DFT results

formula	space group	theory	result
SrNi4Zn8	I4/mmm, #139	DFT-r2SCAN	dip position in the reflection spectrum 660 nm; dip reflectance 55 %
Ac2GeMoO8	I-4, #82	DFT-r2SCAN	average net Bader charge per Ac atom 2.38 e; average net Bader charge per Ge atom 2.42 e; average net Bader charge per Mo atom 2.78 e; average net Bader charge per O atom -1.25 e